Calculated properties

orthorhombic WMoS$_2$Se$_2$ [Pmc2$_1$, orthorhombic], 2D slab, 1 layer
functional: HSE06+D3(BJ)
ionization energy: 5.88 eV

tetragonal CaZrV$_2$O$_8$ [I-4m2, tetragonal]
functional: HSE06 hybrid DFT
calculated bandgap energy: 3.93 eV

WMnFeAl [F-43m], (110) surface, 4.1 Å film
functional: DFT (PBEsol)
electronic density of states near the Fermi level (within about 0.2 eV): 1.141 states/eV per atom
spin polarization near E$_F$: -18.56 %
maximum spin magnetic moment on a single atom: 1.688 Bohr magnetons

(100) monoclinic Ga$_5$P$_3$As$_2$ surface [C2, monoclinic], 4.4 Å film
functional: HSE06@PBE
E$_{vac}$ − E$_{CBM}$: 4.55 eV

trigonal TaNbMo$_5$P$_7$ [P3m1, trigonal], neutral native P interstitial (P$_\text{i}$), 42-atom cell, from the pure elements
functional: r2SCAN+SOC
E$_f$: 4.85 eV

(001) tetragonal Au$_4$Cu$_4$Sn surface [I4/m, tetragonal], 8.7 Å film
functional: DFT (PBEsol)
surface energy per unit area: 1.01 J m-2

tetragonal Ta$_2$Ru$_3$ [I4/mmm, tetragonal]
functional: vdW-DF-cx
electronic density of states near the Fermi level (within about 0.4 eV): 0.697 states/eV per atom

rhombohedral RbAgF$_2$ [R-3m, rhombohedral]
functional: PET-MAD-S 1.6 (machine-learned potential)
E$_f$: -1.99 eV atom⁻¹